Task: estimate the HSE06-D3(BJ) on r²SCAN+rVV10 geometries result for a parallel bilayer of BN in Ab Ab stacking (under -4% biaxial strain, stacking listed bottom to top, anions in uppercase) (remark: not checked against measurements; sensitive to the layer spacing, which this method didn't relax).
Answer: energy relative to Ab Bc stacking 20.08 meV per unit cell